MACE-MPA-0 (machine-learned potential) predicts that vanadium at the In position in TiAl3-type Pd$_3$In (1 out of 8) has a substitutional energy of 1.02 eV.
HSE06 hybrid DFT predicts that Se substituting for Zn in Cu2ZnSnS4 (I-4) (1 in 4) has a substitutional energy of 3.91 eV.